First-principles data

With PBEsol+DMFT, we obtain for Hf2ZrNbN4 (P4mm) a maximum PM-phase persistent d-shell moment of 0.120 μB, a largest unscreened (instantaneous) d-shell local moment of 1.603 μB and an effective mass enhancement of 1.057.
Calculations on P-Ti3AlC with PBEsol+DMFT yield a maximum PM-phase persistent d-shell moment of 0.121 μB, a largest unscreened (instantaneous) d-shell local moment of 1.602 μB and an effective mass enhancement of 1.183.
With PBEsol+DMFT, we obtain for MoAs (P-6m2) (-3% uniaxial strain along [0001]) a maximum PM-phase persistent d-shell moment of 0.097 μB, a largest unscreened (instantaneous) d-shell local moment of 1.746 μB and an effective mass enhancement of 1.111.
With PBEsol+DMFT, we obtain for K2RuZnC6N6 (Fm-3m) a maximum PM-phase persistent d-shell moment of 0.000 μB and a largest unscreened (instantaneous) d-shell local moment of 1.366 μB.
Calculations on ZrVB4 (P6/mmm) (2 + 2 superlattice) with PBEsol+DMFT yield a maximum PM-phase persistent d-shell moment of 0.094 μB, a largest unscreened (instantaneous) d-shell local moment of 1.772 μB and an effective mass enhancement of 1.146.
With PBEsol+DMFT, we obtain for CsTiO6Cl (P312) a maximum PM-phase persistent d-shell moment of 0.000 μB and a largest unscreened (instantaneous) d-shell local moment of 1.152 μB.
With PBEsol+DMFT, we obtain for V5Al (Cmmm) a maximum PM-phase persistent d-shell moment of 0.418 μB, a largest unscreened (instantaneous) d-shell local moment of 1.958 μB and an effective mass enhancement of 1.336.
Calculations on HfZrTiN3 (P-3m1) with PBEsol+DMFT yield a maximum PM-phase persistent d-shell moment of 0.127 μB, a largest unscreened (instantaneous) d-shell local moment of 1.430 μB and an effective mass enhancement of 1.105.